First-principles data

Ge–H oxidation reaction of GeH(GeH3)(OH)-H (a model cluster for germanium) with the HO2⁻ ion in aqueous solution, 3 more waters included explicitly, 1 mol dm⁻³ etchant, oxidation proceeds stepwise | ωB97M-V/C-PCM//B3LYP-D4 (remark: this method missed its lab check; no saddle was found, so a constrained structure stands in for it) | Gibbs energy of activation Δ‡G for TS1 measured from the isolated reactants (formation of the Ge-O bond, 25 °C): 30.5 kJ mol⁻¹
Ga segregated at the Σ7 (321)[-111] symmetric tilt grain boundary in fcc Al, one impurity atom per 1.19 nm² | RPBE (remark: the same calculation in r2SCAN missed its lab check) | segregation energy at the preferred site with respect to the substitutional position in bulk Al (negative = exothermic): -0.19 eV
Al-substituted polar orthorhombic Hf0.5Zr0.5O2 with Al on 6.25% of cation sites and 1.56% of the O sites vacant to compensate it, one Hf15Zr15Al2O63 quasi-random supercell as a single-domain (111) film, equibiaxial strain of -2%, Voigt axes set with 1 on the long axis and 3 on the polarization vector counted from the fluorite structure | r²SCAN+rVV10 (remark: not checked against measurements; the polar phase is strongly distorted) | elastic constant C11: 324 GPa | elastic constant C22: 415 GPa | elastic constant C33: 426 GPa | elastic constant C23: 144 GPa | elastic constant C13: 123 GPa | elastic constant C12: 145 GPa
2H-molybdenum diselenide (P63/mmc), silicon at an interstitial site (Si_i) | DD-RSH-CAM | shortest Si–Mo bond length, q = 0: 2.25 Å | shortest Si–Se bond length, q = -2: 2.10 Å
surface reaction SiCH3* → CH3* + Si* on the Si-terminated TaSi2(10-12) surface | r²SCAN+rVV10//rev-vdW-DF2 (remark: the same calculation in rev-vdW-DF2 missed its lab check) | activation energy from the adsorbed reactant: 1.75 eV
gaseous ScCp2(SMe) | PBE0-D3(BJ) | μ: 2.55 D | highest occupied molecular orbital (HOMO) energy: -6.15 eV | theoretical HOMO-LUMO separation: 4.65 eV | ZPVE: 546.2 kJ mol⁻¹ | S⦵(298 K): 483 J/(mol K) | harmonic IR peak position of the most intense band: 808 cm⁻¹
gaseous NbI⁻, sextet, anion of: niobium monoiodide | ωB97M-V//ωB97X-D3(BJ) (remark: a ground state's spin is unsure) | relative electronic energy of the quartet state (sextet = 0): 0.13 eV
amorphous TiO2 with 4.1 OH/nm², reaction O-H* + Ru(tmm)(CO)3 → O-Ru(CO)3(tmm·H)* (Ru(tmm)(CO)3 = tricarbonyl(trimethylenemethane)ruthenium) at a full inhibitor layer of pyridine (bound by pyridine + H* → C5H6N*; 1.4 per nm²), less one molecule per cell,, supercell area 1.46 nm², p_gas = 10 Pa | transition-state theory on optB88-vdW//r²SCAN+rVV10 (remark: not checked against measurements; one patch of a glass that a learned potential made; the product can fall back, so it assumes a further step that takes 1 s; with estimated vibrations) | log10 of the net turnover frequency in s⁻¹ at 150 °C, neglecting competing reactions: -2.1 | log10 of the net turnover frequency in s⁻¹ at 250 °C, neglecting competing reactions: -4.1 | log10 of the net turnover frequency in s⁻¹ at 350 °C, neglecting competing reactions: -5.7